Simulation summary

We ran PBE+D3(BJ) on neutral Vac_O (next to 2 Cu and 2 Sn) in CuSn3O4 (space group Pmm2) (32 atoms per supercell, pure elements as reference) and found that its E_form is 2.2 eV.

We ran PBEsol on neutral Vac_Al in MoAlB MAB phase (30 atoms per supercell, pure elements as reference) and found that its E_form is 1.4 eV.

When neutral Vac_Al (next to 1 As and 3 Sb) in Ga2Al2As3Sb (space group R3m) (32 atoms per supercell, pure elements as reference) is calculated with PBEsol (remark: doubtful: it includes the strain energy of another functional's geometry), the E_form is 2.2 eV.

We ran PBEsol on neutral Va_Ti in TiVCu3In3 (space group P4mm) (32 atoms per supercell, pure elements as reference) (remark: doubtful) and found that its E_form is 1.2 eV.

When a neutral Ge vacancy in Ag2GeS3 (space group Cm) (36-atom cell, from the pure elements) is calculated with PBEsol, the E_form is 2.3 eV.

When a neutral Zr vacancy in ZrRe2 (space group P63/mmc) (36-atom cell, Re-rich) is calculated with PET-OMat-S (machine-learned potential), the E_form is 3.4 eV.

We ran revPBE on neutral Vac_Zr in anatase-type zirconia (supercell of 30 atoms, under oxygen-rich conditions) (remark: doubtful: it includes the strain energy of another functional's geometry) and found that its E_form is 6.7 eV.

We ran PBE on neutral Vac_Si (site 3 of 3) in Sn2Si3C5 (space group R3m) (30 atoms per supercell, pure elements as reference) (remark: doubtful: it includes the strain energy of another functional's geometry) and found that its E_form is 6.7 eV.

We ran LDA on a neutral Zr vacancy in Ba2ZrSnO6 (space group Fm-3m) (40-atom cell, from the pure elements) (remark: doubtful: it includes the strain energy of another functional's geometry) and found that its E_form is 17.5 eV.

When neutral Vac_O (site 2 of 3) in BaSrTa2O6 (space group P4/mmm) (30 atoms per supercell, pure elements as reference) is calculated with r2SCAN, the E_form is 6.7 eV.

When neutral Vac_Sr in SrAlGeH (space group P3m1) (36 atoms per supercell, pure elements as reference) is calculated with PBEsol, the E_form is 4.4 eV.

We ran PW91 on neutral Fe_Ni in Fe7Ni (space group Cmmm) (supercell of 32 atoms, under nickel-rich conditions) (remark: doubtful: it includes the strain energy of another functional's geometry) and found that its E_form is -0.3 eV.